First-principles data

Crystal	Space group	System	Functional	Remark	Result
Sc4SbTe4	C2/m	-	r2SCAN	-	density of electronic states g(E) within roughly 0.4 eV on either side of the Fermi level 0.357 states/eV per atom
ScZn₂	P6̄2m, hexagonal	magnesium at the scandium position (Mg(Sc)), on 1 of 9 sublattice sites	r2SCAN	-	density of electronic states g(E) within roughly 0.4 eV on either side of the Fermi level 0.468 states/eV per atom
Mo6Cr7	R-3m	(10-11) surface, 12.3 Å film	HISS	doubtful: it includes the strain energy of another functional's geometry	surface formation energy 3.20 J/m2
InGa₂AsSb₂(010)	Cm, monoclinic	8.6 Å slab	HSE06	-	ionization potential (IP) 5.00 eV